First-principles data

- tetragonal Ni4Ba3P4H2 in I4/mmm: DFT-r2SCAN theoretical density 5.24 g/cm3, signed distance to the hull of all other phases (positive above) 150 meV atom⁻¹, E_coh 3.99 eV/atom, density of states at the Fermi level 0.50 per eV per atom
- α-hafnium nitride chloride: PBE+D3 theoretical density 6.53 g/cm3